orthorhombic La₂Ni₄Al₃ in Cmce | r2SCAN | formation energy -0.5 eV/atom
monoclinic AuSbPo in C2/c | r²SCAN+rVV10 | formation energy -0.1 eV/atom
cubic HfMn₄Sn in F4̄3m | r2SCAN | formation energy -0.1 eV/atom
trigonal K₃FeOs₂O₉ in P3̄m1 | r²SCAN+U | formation energy -1.6 eV/atom
trigonal KPbTbCl₆ in P3̄1c | r²SCAN+rVV10 | formation energy -2.2 eV/atom
Nb14WRh in Cmmm | r2SCAN | formation energy -0.1 eV/atom
rhombohedral ordered HfAs₀.₅P₀.₅ in R3m | r2SCAN | formation energy -1.3 eV/atom
monoclinic Mg(VO)₂(PO₄)₂ in C2/m | r²SCAN+U | formation energy -2.6 eV/atom
BaNdAuSe2S in Cmcm | r²SCAN+rVV10 | formation energy -1.8 eV/atom
monoclinic Ag₃CuRh₂O₆ in C2/m | r²SCAN+U | formation energy -0.7 eV/atom
monoclinic Ca₂PtPuO₆ in C2/m | r2SCAN | formation energy -2.6 eV/atom
monoclinic Ni₈As₂P in C2/m | r2SCAN | formation energy -0.3 eV/atom
La3RhPd2 in Cmmm | r2SCAN | formation energy -0.8 eV/atom
orthorhombic Na₂LiGaP₂ in Ibam | r2SCAN | formation energy -0.7 eV/atom
triclinic Gd₄CoI₅ in P1̄ | r²SCAN+rVV10 | formation energy -1.2 eV/atom
cubic K₂CeUO₆ in Fm3̄m | r2SCAN | formation energy -3.1 eV/atom